DFT results

At the r2SCAN level, an N dangling bond (backed by two Si) with added H near the interface of SiO2 on Si3N4 (within non-crystalline Si3N4, 0.4 Å from interface no. 1) (remark: one site in one model; shallow levels aren't counted; a lower structure may be missing) shows an equilibrium charge state over the entire bandgap of amorphous Si3N4 of 0.00 e.